First-principles data

crystal & space group & theory & remark & formation enthalpy [eV/atom] \\
\hline
In4AsSb3 & R3m & r2SCAN+SOC & - & -0.26 \\
HgCdSn2Se4 & C2/m & PET-OMat-S (machine-learned potential) & - & -0.35 \\
TiGeN$_2$O & Cc, no. 9 & HSE06 hybrid DFT & - & -1.25 \\
ordered Zr$_{0.5}$Ti$_{0.5}$V$_5$ & C2/m, no. 12 & r2SCAN+SOC & - & 0.11 \\
Na$_6$Al$_2$As$_3$P & Cm, no. 8 & DFT (PBEsol) & - & -0.50 \\
Sr$_2$IrRuFe$_2$Ge$_4$ & C222, no. 21 & DFT-LDA & doubtful: it includes the strain energy of another functional's geometry & -0.41 \\
Li$_2$PbGeTeS$_2$Se & Cm, no. 8 & r2SCAN meta-GGA & - & -0.82 \\
Cs$_3$KAu$_2$P$_2$ & Pm, no. 6 & r2SCAN meta-GGA & - & -0.57 \\
BeGePAs & I2$_1$2$_1$2$_1$, no. 24 & DFT (PBEsol) & - & -0.21 \\
Ba$_2$Ca$_2$P$_2$O & I4/mmm, no. 139 & DFT (PBEsol) & - & -1.72 \\
PbHgSSe & P3m1, no. 156 & DFT (PBEsol) & - & -0.34 \\
CdInBiTe & R3m, no. 160 & SCAN+rVV10 & - & -0.22 \\